When a surface As atom (bonded to 2 Ga, and to O of the adsorbate; 0.2 Å above the adsorbate-free surface's top heavy atom) beside adsorbed atomic O on bare GaAs(110) surface (coverage = 0.74/nm2) is calculated with PBEsol ΔSCF on r²SCAN+rVV10 geometries (remark: its lab check passed, but had no case like this; its calibration, in a metal, may not carry over; a bond of the surface opens), the binding energy E_b of the arsenic 3d5/2 level with respect to the vacuum level of the surface without adsorbates (calibrated to one measured line) is 46.27 eV.